r2SCAN meta-GGA predicts that CuWMoO₇ [P1̄, #2] has a net magnetic moment μ of 0.00 μ_B/atom.
a fit to the RPA's screening (on r2SCAN's bands) gives beta-gallium(II) sulfide a screening wave vector of 1.25 Å⁻¹.
r2SCAN meta-GGA gives PbTi₂GeO₆ [R3, #146] a hydrostatic charge constant (d_h) of 38.0 pC/N, a minimum principal piezoelectric strain coefficient for a field along the polar axis of 0.0 pC/N, a maximum shear-mode piezoelectric charge coefficient of 58.8 pC/N and a largest squared coupling factor of the thickness-shear mode of 15.4 %.
r2SCAN meta-GGA predicts that the (11-20) surface of BeO [P63mc] has a surface energy per unit area of 1.64 J/m2.
r2SCAN meta-GGA predicts that WReIrB₆ [Ama2, #40] has a V/N of 9.2 Å³/atom.
r2SCAN+rVV10 predicts that the (112) face of BaPb₄Se₅ [I4/m, #87] has a surface energy per unit area of 0.43 J/m2.
r2SCAN meta-GGA gives Ca₃Fe₅GaAs₆ [P1, #1] a bulk modulus K of 61 GPa.
r2SCAN+rVV10 gives the (010) face of MoReS₃Cl [P1̄, #2] a surface energy per unit area of 0.61 J/m2.
r2SCAN meta-GGA gives the (110) surface of Hf2Zr2CuAu [P4/mmm] a vacuum work function of 3.84 eV.
G₀W₀@r2SCAN, with spin-orbit coupling where it matters, at 300 K gives 1T-platinum(IV) sulfide a conduction-band density of states mass from G₀W₀ of 1.38 m_e.
r2SCAN meta-GGA predicts that the (311) face of FeGeSi [Cmce, #64] (spin-unpolarized) has a surface energy per unit area of 1.56 J/m2.
r2SCAN+rVV10 with the gap of HSE06, with independent particles gives Al2Mo3N6 [P63/mcm] a maximum refractive index over all polarization directions at a wavelength of 1550 nm of 3.70.